{"compound": "3C-SiC", "space_group": "F-43m", "system": "Au on Si's site, 3C polytype, charge -1, spin 1, about C3v symmetry, nucleus: Si with 4 C at 1.82 to 1.90 Å, 3.06 Å from the atom with the most spin, mean of 3 alike", "method": "PBEsol on HSE06 geometries", "remark": "the ground state is unsure; the isotropic part lacks core polarization", "isotropic ²⁹Si hyperfine coupling a [MHz]": -4.29, "axial ²⁹Si hyperfine coupling b (A∥ = a + 2b) [MHz]": -0.44}